monoclinic HfO2 (space group P2_1/c) / MACE-MPA-0+D3(BJ) (machine-learned potential) / energy relative to the fluorite phase -55.07 meV atom⁻¹